DFT results

Ag [Fm-3m, No. 225] by PBE -> Drude plasma energy ħω_p averaged over directions 8.993 eV, ⟨ρλ⟩ (orientational average) 8.665 10⁻¹⁶ Ω m²; vs measured: plasma energy = 9.2 eV (optical constants)
Pd [Fm-3m] by r2SCAN -> Drude plasma energy ħω_p averaged over directions 7.121 eV, ⟨ρλ⟩ (orientational average) 4.557 10⁻¹⁶ Ω m²; vs measured: plasma energy = 5.67 eV (from infrared Drude fit, optical)